Computed values

LDA+U run on Ag3 O4 U1 in #139 finished: net magnetic moment μ = 0.13 μB per atom
TM run on Mo1 Nb3 Ru2 in #123 finished: atomic volume = 16.0 Å³/atom
GW (G0W0 from r²SCAN) run on Cd4 Hg2 S3 Se3 in #156 finished: calculated direct band gap = 0.830 eV
DFT-PBEsol run on ordered Mg0.2Cd0.8Te in #44 finished: hole eff. mass (directional harmonic avg.) = 0.223 m_e
OFR2 run on Ag4 Sb1 Sn1 in #12 finished: formation energy from the elements = 0.06 eV/atom
LC-ωPBE run on ordered Ge0.125Si0.875 in #8, -2.4% biaxial strain in the (001) plane, other dimensions held finished: lowest optical-branch frequency at the BZ center (negative for an imaginary mode) = 99.91 1/cm
DFT-PBEsol run on Ge1 Ta1 V1 in #129 finished: lowest optical-branch frequency at the BZ center (negative for an imaginary mode) = 85.28 1/cm
GAM run on TaRu5Si4 in P4/mmm, -1.5% biaxial strain in the (110) plane finished: electronic DOS in a window of about ±0.2 eV centered on the Fermi energy = 0.339 states/eV per atom, mean in-plane stress σ∥ (positive = tensile) = -8.085 GPa